Simulation summary

Ca$_3$W$_2$N$_6$ [I4/mmm, tetragonal] was studied in MS0, where its density of states within about 0.4 eV of the Fermi energy equals 0.079 states/eV per atom.
Within PET-OMAD-S (machine-learned potential), HfTi$_2$Al$_4$ [I4/mmm, tetragonal] is found to have a C44 of 65.71 GPa, a Poisson's ratio (Voigt–Reuss–Hill average) of 0.242, a v$_L$ (polycrystal) of 5.905 km s⁻¹, a transverse sound velocity v$_t$ of the polycrystalline aggregate of 3.446 km s⁻¹ and a Θ$_D$ (elastic) of 445.1 K.
ordered Ga$_{0.875}$Al$_{0.125}$Se [P3m1, trigonal] was studied in r²SCAN+D3(BJ), where its atomic volume equals 24.6 A^3/atom.
Zr$_3$S$_2$Se$_4$ [R3, rhombohedral] was studied in PET-OMat-S+D3(BJ) (machine-learned potential), where its softest optical mode frequency at q = 0 (negative if unstable) equals 70.90 cm-1.
Within GGA-PBEsol, MgScZn$_2$ [Fm-3m, cubic] is found to have a λ$_{ep}$ of 0.254 and a mean free path l$_e$ of conduction electrons at 300 K of 12.65 nm.
Within PBEsol+SOC, AlB2-type NbB$_2$ is found to have a density of states within about 0.2 eV of the Fermi energy of 0.333 states/eV per atom and a mean Fermi velocity ⟨v$_F$⟩ of 8.316 10⁵ m/s.
Nb$_4$Rh$_4$Sn$_3$Sb [P-43m, cubic] (biaxially strained by +1% in the (111) plane, cell otherwise fixed) was studied in HSE03, where its calculated bandgap equals 0.00 eV.
Within GGA-PBEsol, TiIr$_2$In [I4/mmm, tetragonal] (using the HfIr$_2$In cell parameters) is found to have a 300 K lattice-scattering resistivity in the basal plane of 56.42 μΩ-cm, a phonon-limited resistivity along the c axis at 300 K of 6.905 μΩ-cm, a λ$_{ep}$ of 0.267 and a mean free path l$_e$ of conduction electrons at 300 K of 11.38 nm.
Within GGA-PBEsol, ordered In$_{0.2}$Al$_{0.8}$Sb [I-4, tetragonal] (using the GaAl$_4$Sb$_5$ cell parameters) is found to have a softest optical mode frequency at q = 0 (negative if unstable) of 60.91 cm-1, an average high-frequency dielectric constant of 12.33 and a n$_{avg}$ (long-wavelength limit, mean over directions) of 3.511.
Zn$_2$SnPbSb$_4$ [I-4, tetragonal] (under 6 GPa) was studied in r²SCAN, where its ΔV/V$_0$ equals -9.919 %.
Within LDA, Zr2RhHg [P4/mmm] (remark: doubtful: the cell is unstable against strain in DFT) is found to have a C11 of 141.4 GPa, a C12 of 160.7 GPa, a C13 of 159.1 GPa, a C33 of 175.9 GPa and a C44 of 33.47 GPa.
Within HSE06, Y6Ge3Se2S [C2/m] (-0.75% biaxial strain in the (001) plane) is found to have an atomic volume of 24.3 A^3/atom.
Within HISS, Ti$_2$NbC [C2/m, monoclinic] is found to have an atomic volume of 14.1 A^3/atom.
Within HISS+SOC, SrPtAuZn [R3m, rhombohedral] is found to have an atomic volume of 22.9 A^3/atom.
Mg2Y3Sc [P4/mmm] was studied in MACE-MPA-0 (machine-learned potential), where its atomic volume equals 28.1 A^3/atom.
Within r²SCAN, ordered Mg$_{0.4}$Cd$_{0.4}$Hg$_{0.2}$Te [Imm2, orthorhombic] is found to have a m$_e$* of 0.13 m_e.